Computed values

When AuIr3 (space group R-3m) is calculated with r2SCAN, from the Fermi surface, the average plasma frequency is 7.43 eV.

When Pt4Cu5Al (space group P-1) is calculated with r2SCAN, from the Fermi surface, the average plasma frequency is 5.71 eV.

We ran r2SCAN, from the Fermi surface on MgW3N4 (space group Pm-3m) and found that its average plasma frequency is 6.51 eV.

When Pd5ZnSe (space group P4/mmm) is calculated with r2SCAN, from the Fermi surface, the average plasma frequency is 2.97 eV.